crystal  symmetry  system  method  remark  result  lab value
GeSi₃  P4̄m2  (100)-plane biaxial strain: +2.4%  PET-OMAD-S (machine-learned potential)  -  energy relative to the unstrained cell 12.58 meV/atom; mean in-plane stress, positive in tension 3.993 GPa  -
MoO₆W  P4mm  (001)-plane biaxial strain: +2%  SCAN  -  theoretical smallest direct gap 0.463 eV  -
Ba₃NNa  P6₃/mmc  -  DFT (PBEsol)  doubtful  density of states within about 0.2 eV of the Fermi level 0.759 states/eV per atom  -
Hf₃SnZr₄  Pmm2  -  RPBE  -  density of states within about 0.2 eV of the Fermi level 0.956 states/eV per atom  -
Hf2MoRu3Si3  Amm2  -  r2SCAN meta-GGA  -  volume 15.0 Å³ per atom  -
Ag2FBr  P4/nmm  -  DFT (PBE)  doubtful: the cell is unstable against strain in DFT  elastic constant C11 36.37 GPa; elastic constant C12 25.67 GPa; elastic constant C13 22.02 GPa; elastic constant C33 13.73 GPa; elastic constant C44 -5.52 GPa  -
S₄SnV  C2/m  -  DFT-LDA  -  density of states within about 0.2 eV of the Fermi level 0.527 states/eV per atom; spin polarisation near the Fermi level 17.12 %; largest spin moment on one atom 0.321 μB  -
tetragonal trizinc diphosphide  -  (100)-plane biaxial strain: +1%  PBE0@PBE  -  theoretical band gap 1.71 eV  unstrained Zn3P2 (P42/nmc): band gap = 1.5 eV
MoSe₈W₃  Imm2  (010)-plane biaxial strain: +2%  PBE+D3(BJ)  -  energy relative to the unstrained cell 10.67 meV/atom; mean in-plane stress, positive in tension 4.263 GPa  -
Mn3Co2Ni7  P2/m  -0.8% biaxial strain in the (001) plane  DFT (PBEsol)  -  density of states within about 0.4 eV of the Fermi level 1.274 states/eV per atom; spin polarisation near the Fermi level 22.60 %; largest spin moment on one atom 2.692 μB; energy relative to the unstrained cell 1.808 meV/atom; mean in-plane stress, positive in tension -3.552 GPa  -
In4AlP2Sb3  R3m  -  DFT (PBE)  without LO-TO splitting  highest zone-center phonon frequency 309 cm⁻¹  -
Br₂CoRhS₂  -  ultrathin sheet, at the lattice parameters of CoCrS₂Br₂  revPBE  -  density of states within about 0.2 eV of the Fermi level 0.298 states/eV per atom  -
CrMoO₆  P4/mmm  -  DFT-LDA  -  density of states within about 0.2 eV of the Fermi level 0.460 states/eV per atom  -
CoMgNbO₄  P4₁22  -  PBE+U  -  volume 11.6 Å³ per atom  -
C₃GeSn₄  R3m  (0001)-plane biaxial strain: +0.8%  DFT-LDA  -  volume 17.9 Å³ per atom  -
Ge3Si3N8  R3  +0.8% biaxial strain in the (0001) plane  DFT-LDA  -  lattice constant a 9.416 Å; lattice constant c 5.712 Å; density 4.705 g/cm³; mean distance to the nearest neighbour 1.766 Å; shortest distance from Si to its first shell of neighbours 1.731 Å; longest distance from Si to its first shell of neighbours 1.792 Å  -
MnZnPI  Cm  +2.25% biaxial strain in the (010) plane, other dimensions held  BLYP  -  density of states within about 0.4 eV of the Fermi level 0.192 states/eV per atom; largest spin moment on one atom 4.292 μB  -
Zr2MnCoSe2  R3m  -1% biaxial strain in the (0001) plane  DFT-LDA  doubtful  density of states within about 0.2 eV of the Fermi level 0.069 states/eV per atom  -
Li8Se3O  Pm-3m  -  RPBE  without LO-TO splitting  highest zone-center phonon frequency 515 cm⁻¹  -
Ba3MgNb2O9  P-3m1  -  r2SCAN+rVV10  -  hole mass (harmonic mean over directions) 1.299 m_e  -
Si₈TaW₃  I4/mmm  -  DFT (PBE)  -  lattice constant a 4.583 Å; lattice constant c 15.91 Å; density 9.515 g/cm³; mean distance to the nearest neighbour 2.638 Å; shortest distance from Ta to its first shell of neighbours 2.650 Å; longest distance from Ta to its first shell of neighbours 2.663 Å  -
CSiSnTa  P3m1  -  MACE-MPA-0 (machine-learned potential)  -  formation energy 0.47 eV per atom  -
B2 CoAl  Pm-3m  -  DFT-LDA  -  formation energy -0.69 eV per atom  formation enthalpy = -26.4 kcal/mol (CsCl type)
C₃PbSi₃Sn  P3m1  -  r2SCAN+rVV10  -  theoretical band gap 0.00 eV  -